First-principles data

Crystal  Symmetry  Case  Functional  Remark  Result
ordered Mg0.25Zn0.75Se  No. 215  Ti_{Zn}, an ordered alloy  r²SCAN  the spin is unsure  N_unpaired (q = +2) 0.0; N_unpaired (q = +1) 1; N_unpaired (q = 0) 2; Ti local moment for q = +1 (PAW sphere) 0.92 μB; Ti local moment for q = 0 (PAW sphere) 1.63 μB
cristobalite-like GeSe2  No. 122  Cu_{Ge}  r2SCAN+rVV10  the spin is unsure  N_unpaired (q = +2) 1; N_unpaired (q = -2) 1; N_unpaired (q = -3) 0.0; Cu local moment for q = +2 (PAW sphere) 0.22 μB; Cu local moment for q = -2 (PAW sphere) 0.33 μB
hafnon (HfSiO4)  -  Mn_{Si}  r²SCAN  -  N_unpaired (q = +2) 1; N_unpaired (q = +1) 2; N_unpaired (q = 0) 3; N_unpaired (q = -1) 4; N_unpaired (q = -2) 5; Mn local moment for q = +2 (PAW sphere) 1.04 μB